Calculated properties

[PBE] cubic Al4AsP3 (#215): calculated energy band gap = 1.40 eV
[rVV10] rhombohedral PbZnSeTe (#160): average volume per atom = 33.1 Å³ per atom